formula  space group  system  functional  remark  result
WSSe  -  As substituting for S in a sheet, 1 in 12  PBE  doubtful  net spin moment of the cell 0.437 μB; largest spin moment on one atom 0.028 μB
hexagonal MoWS2Te2  P-6m2, no. 187  v_S[0] defect, 24-atom supercell  PBE+D3(BJ)  doubtful  net spin moment of the cell 0.274 μB; largest spin moment on one atom 0.057 μB
triclinic Sn4HfS7Se3  P1, no. 1  As_Se defect (site 1 of 3), substituted fraction x = 1/6  PBE  doubtful  net spin moment of the cell 0.000 μB; largest spin moment on one atom 0.000 μB
rhombohedral lutetium orthoaluminate  R3c, no. 161  Cd_Al defect, Cd doping level: 12.5%  PBEsol  -  net spin moment of the cell 0.999 μB; largest spin moment on one atom 0.094 μB
β-trisilicon tetranitride  -  O_N defect (site 2 of 2), O doping level: 4.17%  HSE06+D3(BJ)  doubtful  net spin moment of the cell 0.249 μB; largest spin moment on one atom 0.010 μB
stannite Cu2HgGeS4  I-42m  Ni substituting for Cu, 1 in 8  PBEsol  doubtful: the moment doesn't fit the electron count, so bands are partly filled on this k-mesh  net spin moment of the cell 0.818 μB; largest spin moment on one atom 0.507 μB
hexagonal MoWTe4  P-6m2, no. 187  H_i[0] defect, 24-atom supercell  LDA  doubtful  net spin moment of the cell 0.000 μB; largest spin moment on one atom 0.000 μB
tetragonal hafnium zirconate  I41/a, no. 88  Ta_Hf defect, substituted fraction x = 1/4  PBE+U  -  net spin moment of the cell 0.945 μB; largest spin moment on one atom 0.627 μB
anatase-type zirconium(IV) oxide  -  v_Zr[0] defect, 30-atom supercell  PBEsol  -  net spin moment of the cell 4.001 μB; largest spin moment on one atom 0.529 μB
ferroselite (iron diselenide)  -  Mn_Fe defect, substituted fraction x = 1/8  PBEsol  doubtful  net spin moment of the cell 0.994 μB; largest spin moment on one atom 1.169 μB
LaYH6O6  P-6  neutral H vacancy (site 2 of 2), 28-atom cell  mBJ  -  net spin moment of the cell 1 μB; largest spin moment on one atom 0.765 μB
orthorhombic TiZrHf2O8  C222, no. 21  N_O defect (next to 1 Hf, 1 Ti and 1 Zr), substituted fraction x = 1/32  r2SCAN  -  net spin moment of the cell 1 μB; largest spin moment on one atom 0.591 μB
orthorhombic SnTiBa2O6  Pmm2, no. 25  N_O defect (site 5 of 5), substituted fraction x = 1/24  r2SCAN+D3(BJ)  -  net spin moment of the cell 1 μB; largest spin moment on one atom 0.603 μB
Ga3AlAs4  P3m1  neutral Ga vacancy (site 2 of 3), 32-atom cell  PBE+D4  doubtful: the moment doesn't fit the electron count, so bands are partly filled on this k-mesh  net spin moment of the cell 0.856 μB; largest spin moment on one atom 0.164 μB
stannite copper zinc tin sulphide  -  Al_Zn defect, substituted fraction x = 1/4  PBE+D3(BJ)  doubtful  net spin moment of the cell 0.455 μB; largest spin moment on one atom 0.051 μB
GeSi2O6  C2  Bi substituting for Ge, 1 in 4  PBEsol  -  net spin moment of the cell 1 μB; largest spin moment on one atom 0.147 μB
α-aluminium trifluoride  -  F_i[0] defect, 32-atom supercell  PBE  -  net spin moment of the cell 1 μB; largest spin moment on one atom 0.686 μB
monoclinic In2GeSiO7  Cm, no. 8  Al_Ge defect, substituted fraction x = 1/4  AM05  -  net spin moment of the cell 1 μB; largest spin moment on one atom 0.329 μB
cubic Al4SbAs3  P-43m, no. 215  Se_Sb defect, substituted fraction x = 1/4  LDA (VWN)  doubtful  net spin moment of the cell 0.017 μB; largest spin moment on one atom 0.000 μB
monoclinic zinc metavanadate  C2, no. 5  Va_Zn[0] defect, 36-atom supercell  AM05  -  net spin moment of the cell 2 μB; largest spin moment on one atom 0.250 μB
hexagonal LaCl3  P63/m  neutral Cl vacancy, 24-atom cell  PBE  -  net spin moment of the cell 0.998 μB; largest spin moment on one atom 0.158 μB
monoclinic Al2AsSb  Cm, no. 8  v_As[0] defect (site 2 of 2), 32-atom supercell  HSE06  doubtful  net spin moment of the cell 0.000 μB; largest spin moment on one atom 0.000 μB
double perovskite NbScBa2O6  Fm-3m, no. 225  Ti_Nb defect, substituted fraction x = 1/4  r2SCAN  doubtful  net spin moment of the cell 0.320 μB; largest spin moment on one atom 0.027 μB
trigonal SnHfS4  P3m1, no. 156  P_S defect (site 1 of 4), substituted fraction x = 1/16  HSEsol  doubtful  net spin moment of the cell 0.013 μB; largest spin moment on one atom 0.003 μB
GeBiSbTe4  -  As_Te defect (next to 3 Bi and 3 Sb) in a sheet, As doping level: 25%  r2SCAN  doubtful  net spin moment of the cell 0.131 μB; largest spin moment on one atom 0.022 μB
hexagonal tripotassium phosphide  P63/mmc, no. 194  v_K[0] defect (11-fold site), 24-atom supercell  LDA  doubtful  net spin moment of the cell 1 μB
Mg5Zn2O7  C2/m  Cu substituting for Mg (site 1 of 3), 20% Cu  PBE  -  net spin moment of the cell 1 μB; largest spin moment on one atom 0.586 μB
monoclinic SnMg2SiN4  C2, no. 5  Ga_Si defect, substituted fraction x = 1/4  PBEsol  -  net spin moment of the cell 0.998 μB; largest spin moment on one atom 0.140 μB
trigonal AlScN2  P3m1, no. 156  Si_N defect (next to 3 Al and 1 Sc), substituted fraction x = 1/18  PBE  -  net spin moment of the cell 1 μB; largest spin moment on one atom 0.500 μB
hexagonal ZnMgSe2  P63mc, no. 186  Cu_Zn defect, Cu doping level: 25%  PBE+D3  doubtful  net spin moment of the cell 0.000 μB; largest spin moment on one atom 0.000 μB
4H-zinc monosulfide  -  Ga_Zn defect (site 1 of 2), substituted fraction x = 1/16  LDA  doubtful: the moment doesn't fit the electron count, so bands are partly filled on this k-mesh  net spin moment of the cell 0.613 μB; largest spin moment on one atom 0.175 μB
cubic ZnMg3O4  Pm-3m, no. 221  Ga_Mg defect, substituted fraction x = 1/12  r2SCAN+D3(BJ)  doubtful  net spin moment of the cell 0.406 μB; largest spin moment on one atom 0.079 μB